Computed values

* Ca2Ta2O7 (Cmc21): HSE calculated smallest direct gap 4.72 eV, calculated E_g (with SOC) 4.57 eV, calculated direct band gap with SOC 4.70 eV